First-principles data

Within LAK on r2SCAN geometries, a Ga atom (bonded to 4 O; 3.55 Å from the defect) at interstitial H (charge +1; as a hydroxyl; nearest metals Ga at 2.3 Å, Zn at 2.6 Å, In at 2.6 Å, Zn at 3.1 Å and Zn at 3.4 Å) in low-density amorphous InGaZnO4 (5.24 g/cm³) (remark: such values missed their lab check; a learned potential made the glass) is found to have a quadrupole coupling C_Q of ⁷¹Ga of 12.7 MHz.
gaseous Hf(hmds)(OMe)3 (hmds: bis(trimethylsilyl)amido) was studied in PBE0-D3(BJ), where its Hf-N distance (centre to ligand) equals 2.065 Å, its Hf-O distance (centre to ligand) equals 1.916 Å, its intrinsic atomic orbital charge on the central Hf equals 1.53 e and its Bader charge on the central Hf equals 2.64 e.
Within harmonic transition-state theory on rev-vdW-DF2, the cleavage of BH* to B* + H* on Ir(211) with a preadsorbed F adlayer of areal density 14.6 nm⁻² (supercell area of 1.09 nm²) (remark: this method missed its lab check on clean surfaces' barriers; the layer rearranges into a higher form than its reference, and a lower one may exist; an adsorbed state may be short-lived; the layer has a lower arrangement that the search missed; the layer rearranges into a lower form than its reference; the products may have a lower form, or attract) is found to have a log10 of the backward rate constant in s⁻¹ (300 °C, per site at unit coverages) of 13.1.
The reaction SiCl2(g) + Cl* → SiCl3* (insertion in a surface bond) at a surface Si atom on Cl-covered Si(001)-2×1, strained by +1.5% in its plane (2.44 nm² supercell) was studied in rev-vdW-DF2//r2SCAN+rVV10 (remark: not checked against measurements), where its activation barrier (from the adsorbed state) equals 0.33 eV, its transition-state energy (relative to the separated reactants) equals 0.08 eV, its reverse barrier equals 1.48 eV and its overall barrier (largest rise from any state to a later one) equals 0.33 eV.
Within RPBE, the W adatom on Si-terminated W5Si3-type W5Si3(110) (ideal bulk-truncated surface) (remark: not checked against measurements; its lowest form is W on Si's site plus Si adatom; uses lower magnetic states in which it wasn't relaxed; another, rearranged cut of this plane is lower) is found to have an effective formation energy (against the bulk, stoichiometric crystal at 300 °C) of 0.97 eV.
Within PBEsol, a single Mo adatom on Sb-substituted W(110) (Sb in 1/4 of the top layer) (remark: the same calculation in r2SCAN+rVV10 missed its lab check on metal adatoms; the adatom is metastable, as it's lower once it enters or rearranges the surface; the added element's arrangement is assumed) is found to have an adsorption energy from the free atom (negative if bound) of -5.150 eV.
Within rev-vdW-DF2, the reaction CHC(O)CHC(C)O* + O* → CC(O)CHC(C)O* + OH* on Mo(111) (remark: this method missed its lab check) is found to have an activation barrier from the separately adsorbed reactants of 1.18 eV.
Within r2SCAN+rVV10, the reaction PhCOOH → C7H5O2* + H* (by O-H scission, opening one of the surface's Si-O bonds; PhCOOH = benzoic acid) on OH-terminated amorphous SiO2 (4.1 OH nm⁻²) (surface cell area 1.45 nm²) (remark: one patch of a glass that a learned potential made; the slab has a lower form) is found to have a length of the new H-O bond in the product of 0.98 Å and a length of the new O-Si bond in the product of 1.67 Å.